Compound & System & Method & Remark & Result \\
\hline
InGaZnO$_{4}$ (amorphous, low density, 5.53 g/cm³) & O atom (bonded to 2 In, 1 Ga and 1 Zn; 3.57 Å from the defect) at an O vacancy (charge 0; the missing O was bonded to 2 In and 2 Ga; nearest metals Ga at 1.7 Å, In at 1.8 Å, In at 2.4 Å, Ga at 2.5 Å and In at 3.3 Å) & HSE06 on r2SCAN geometries & such values missed their lab check; a learned potential made the glass & ¹⁷O quadrupolar coupling constant C_Q 3.89 MHz \\
amorphous indium-gallium oxide (3:1 In:Ga) & O atom (bonded to 3 In and 1 Ga; 3.58 Å from the defect) at interstitial H (charge -1; as H on metal; nearest metals In at 1.8 Å, In at 1.9 Å, Ga at 3.1 Å, In at 3.2 Å and In at 3.4 Å) & LAK on r2SCAN geometries & such values missed their lab check; a learned potential made the glass; usually not the lowest form at this charge; includes a lasting rearrangement of the glass & ¹⁷O quadrupolar coupling constant C_Q -2.50 MHz \\
amorphous In-Ga-Zn-O (In:Ga:Zn = 4:1:1) & O atom (bonded to 3 In and 1 Ga; 3.12 Å from the defect) at an O vacancy holding two H (charge +2; as one H on metal and a hydroxyl; the missing O was bonded to 3 In and 1 Ga; nearest metals In at 2.2 Å, In at 2.2 Å, In at 2.3 Å, Ga at 2.4 Å and In at 3.1 Å) & LAK on r2SCAN geometries & such values missed their lab check; a learned potential made the glass & ¹⁷O quadrupolar coupling constant C_Q -1.76 MHz \\
In$_{2}$O$_{3}$ in the amorphous phase & O atom (bonded to 3 In at 2.05 to 2.15 Å), defect-free, melt-quenched sample 4 & r²SCAN & such values missed their lab check; a learned potential made the glass & ¹⁷O quadrupolar coupling constant C_Q 3.71 MHz; EFG asymmetry parameter η 0.82 \\